r2SCAN+U gives Sr3Fe2GeO9 [P-3m1] a ρλ along the worst axis of 51.9 ×10⁻¹⁶ Ω m² and a current spin polarisation P of 63 %.